Computed values

With r2SCAN meta-GGA, we obtain for indium tin telluride (InSnTe$_{2}$) (R$\bar{3}$m) an electrical resistivity of a square nanowire 8 nm wide at 300 K (r2SCAN) of 74.9 μΩ cm. Calculations on tin sesquiselenide (Sn$_{2}$Se$_{3}$) (P$\bar{3}$m1) with r2SCAN meta-GGA yield an electrical resistivity of a square nanowire 8 nm wide at 300 K (r2SCAN) of 137.7 μΩ cm.